Computed values

Q: What does PBE+U give for CdCuAl4O8 [F-43m, #216] (remark: doubtful: the average over energy may be far from the value at the Fermi level itself, and can even change the other way)?
A: The density of states N(E) averaged over approximately EF ± 0.4 eV is 0.225 states/eV per atom and the spin polarization ratio near the Fermi energy is -86.41 %.

Task: estimate the DFT-PBE result for neutral interstitial lithium in Al6N5P [P3m1, #156] (36-atom cell).
Answer: density of states N(E) averaged over approximately EF ± 0.4 eV 0.138 states/eV per atom

Q: What does DFT-r2SCAN give for Br substituting for Se (8-fold site) in Cu3Se2 [Cmm2] (1 in 12)?
A: The density of states N(E) averaged over approximately EF ± 0.4 eV is 0.436 states/eV per atom.

Q: What does r2SCAN+D3(BJ)-ATM give for Ti3VSi2C2 [P3m1, #156]?
A: The density of states N(E) averaged over approximately EF ± 0.4 eV is 0.450 states/eV per atom.

Q: What does PBE+D3(BJ) give for an iron-for-molybdenum substitution in NbMoS2Se2 [P-6m2, #187] (1 in 4)?
A: The density of states N(E) averaged over approximately EF ± 0.4 eV is 0.490 states/eV per atom, the spin polarization ratio near the Fermi energy is 14.25 %, the net spin magnetisation per cell is 1.127 μ_B and the largest on-site spin moment is 1.097 μ_B.

Q: What does DFT (LDA) give for SbNbS4 [P-6m2]?
A: The density of states N(E) averaged over approximately EF ± 0.4 eV is 0.603 states/eV per atom.

Task: estimate the rev-vdW-DF2 result for a tungsten-for-titanium substitution in HfZrTiN3 [P3m1, #156] (1 in 4).
Answer: density of states N(E) averaged over approximately EF ± 0.4 eV 0.346 states/eV per atom

Q: What does DFT-PBE give for a neutral Ta-on-Sn antisite in Ba2TaSnO6 [P4/mmm] (40-atom cell)?
A: The density of states N(E) averaged over approximately EF ± 0.4 eV is 0.171 states/eV per atom.

Q: What does DFT-PBEsol give for a neutral germanium vacancy (site 2 of 3) in Si4CGe3 [R3m, #160] (32-atom cell)?
A: The density of states N(E) averaged over approximately EF ± 0.4 eV is 0.211 states/eV per atom.

Q: What does DFT-r2SCAN give for Cs4Au7Sn2 [R-3m, #166]?
A: The density of states N(E) averaged over approximately EF ± 0.4 eV is 0.258 states/eV per atom.

Task: estimate the DFT-PBE result for a titanium-for-scandium substitution in ScHf3 [P63/mmc, #194] (1 in 6).
Answer: density of states N(E) averaged over approximately EF ± 0.4 eV 0.913 states/eV per atom

Task: estimate the DFT-PBE result for ZrTa2Mo3C6 [P2/m].
Answer: density of states N(E) averaged over approximately EF ± 0.4 eV 0.416 states/eV per atom

Task: estimate the DFT-r2SCAN result for a copper-for-cobalt substitution (site 2 of 4) in Ti2NbCo8Al [Pmm2, #25] (1 in 16) (remark: doubtful).
Answer: density of states N(E) averaged over approximately EF ± 0.4 eV 1.015 states/eV per atom, spin polarization ratio near the Fermi energy -25.45 %, net spin magnetisation per cell 17.92 μ_B and largest on-site spin moment 1.616 μ_B

Task: estimate the DFT-PBE result for a neutral C interstitial in AgPb [Pm-3m] (32-atom cell).
Answer: density of states N(E) averaged over approximately EF ± 0.4 eV 0.410 states/eV per atom

Task: estimate the r2SCAN+D3(BJ) result for an indium-for-silver substitution (next to 9 Ag and 3 Al) in Ag4Al [R-3m, #166] (25% In).
Answer: density of states N(E) averaged over approximately EF ± 0.4 eV 0.283 states/eV per atom

Q: What does PW91 give for an antimony-for-phosphorus substitution in SrCo2P2 [I4/mmm, #139] (25% Sb)?
A: The density of states N(E) averaged over approximately EF ± 0.4 eV is 0.696 states/eV per atom, the spin polarization ratio near the Fermi energy is 17.35 %, the net spin magnetisation per cell is 1.708 μ_B and the largest on-site spin moment is 0.416 μ_B.

Task: estimate the DFT-PBEsol result for a phosphorus-for-selenium substitution in HfZrCSe [R3m, #160] (under -2.4% of biaxial strain in the (0001) plane, 14.3% P).
Answer: density of states N(E) averaged over approximately EF ± 0.4 eV 0.287 states/eV per atom

Q: What does DFT-PBEsol give for a germanium-for-thallium substitution in LiCa2Tl [Fm-3m, #225] (1 in 8)?
A: The density of states N(E) averaged over approximately EF ± 0.4 eV is 0.505 states/eV per atom.

Task: estimate the r2SCAN+D3(BJ)-ATM result for ordered Pt2Si0.5Ge0.5 [Cmmm, #65].
Answer: density of states N(E) averaged over approximately EF ± 0.4 eV 0.251 states/eV per atom and enthalpy of mixing ΔH_mix from the I4/mmm end members Pt2Si and Pt2Ge 7.079 meV/atom

Q: What does DFT-r2SCAN give for LaRhSn [P-62m, #189]?
A: The density of states N(E) averaged over approximately EF ± 0.4 eV is 0.566 states/eV per atom.

Task: estimate the DFT-r2SCAN result for an arsenic-for-sulfur substitution (site 1 of 4) in NbW2MoS8 [P-6m2, #187] (1 in 24) (remark: doubtful).
Answer: density of states N(E) averaged over approximately EF ± 0.4 eV 0.267 states/eV per atom

Q: What does vdW-DF-cx give for a lanthanum-for-strontium substitution in SrCa5 [C2/m, #12] (1 in 6)?
A: The density of states N(E) averaged over approximately EF ± 0.4 eV is 1.169 states/eV per atom.

Q: What does DFT-r2SCAN give for a barium-for-strontium substitution in SrPd2As2 [I4/mmm, #139] (1 in 5)?
A: The density of states N(E) averaged over approximately EF ± 0.4 eV is 0.424 states/eV per atom.

Q: What does DFT (LDA) give for a neutral nitrogen-on-carbon antisite in Nb3MoCN2 [I4mm, #107] (35-atom cell)?
A: The density of states N(E) averaged over approximately EF ± 0.4 eV is 0.469 states/eV per atom.

Q: What does DFT-r2SCAN give for MoAlSi [P3212, #153]?
A: The density of states N(E) averaged over approximately EF ± 0.4 eV is 0.422 states/eV per atom.

Q: What does PBE+D3 give for a neutral Li interstitial in Ba2Ag2CS [P-6m2] (24-atom cell) (remark: doubtful)?
A: The density of states N(E) averaged over approximately EF ± 0.4 eV is 0.254 states/eV per atom.

Q: What does DFT-r2SCAN give for TaNb2N3 [P-6m2] (under +1.5% of biaxial strain in the (0001) plane)?
A: The density of states N(E) averaged over approximately EF ± 0.4 eV is 0.115 states/eV per atom.

Task: estimate the DFT-PBE result for a neutral Cu vacancy in Ni4AgCuSn2 [R-3m] (32-atom cell).
Answer: density of states N(E) averaged over approximately EF ± 0.4 eV 0.560 states/eV per atom

Q: What does BLYP give for Cu substituting for Pd in Lu2Pd2In [P4/mbm] (25% Cu)?
A: The density of states N(E) averaged over approximately EF ± 0.4 eV is 0.588 states/eV per atom.

Task: estimate the DFT-r2SCAN result for ordered W0.75Mo0.25Si2 [C2/m, #12].
Answer: density of states N(E) averaged over approximately EF ± 0.4 eV 0.097 states/eV per atom

Task: estimate the PBE+D3(BJ) result for TaSn2S6 [P-3m1].
Answer: density of states N(E) averaged over approximately EF ± 0.4 eV 0.210 states/eV per atom

Q: What does DFT-r2SCAN give for YNi4B [P6/mmm]?
A: The density of states N(E) averaged over approximately EF ± 0.4 eV is 0.541 states/eV per atom.